First-principles data

crystal  space group  case  method  frequency of the lowest Γ-point optical mode (negative values denote imaginary frequencies) [1/cm]
tetragonal Al2CuIr  P4/mmm, tetragonal  -  PBEsol  122.7
triclinic Pt2AlAgF12  P-1, triclinic  -  PET-MAD-S 1.6 (machine-learned potential)  60.60
TaN  P63/mmc  -3% biaxial strain in the (0001) plane  PET-OMat-S (machine-learned potential)  126.0
tetragonal In2PAs  P-4m2, tetragonal  -1% (100) biaxial strain  PET-OMat-S (machine-learned potential)  58.28
cubic PbZnNi2  Fm-3m, cubic  -  PET-OMat-S (machine-learned potential)  106.7
tetragonal NbZrN2  P4/mmm, tetragonal  -3.6% (110) biaxial strain  r2SCAN  115.4
rhombohedral HfBaNCl  R3m, rhombohedral  -  PET-MAD-S 1.6 (machine-learned potential)  90.40
rhombohedral Sb2S3  R-3m, rhombohedral  +1.5% (0001) biaxial strain  PBE+D3(BJ)  55.04
tetragonal BiLiCs2Br6  P4/mmm, tetragonal  -  SevenNet-0 (machine-learned potential)  -97.53
trigonal Au2Li  P-3m1, trigonal  +2.4% (0001) biaxial strain  SevenNet-l3i5 (machine-learned potential)  45.71
orthorhombic MoW  Cmmm, orthorhombic  +1% (010) biaxial strain  EAM (force field)  143.3
rutile MoO2  -  -  PBEsol  146.2
trigonal Ga6N3AsP2  P31m, trigonal  -  PET-OMat-S (machine-learned potential)  80.79
wurtzite GaAs  P6_3mc, hexagonal  -  PBEsol  52.95
GaSb3Se2Te4  Pm  -  PET-OMat-S+D3(BJ) (machine-learned potential)  40.99
CdSn3O4  P4mm  -  r2SCAN+rVV10  16.04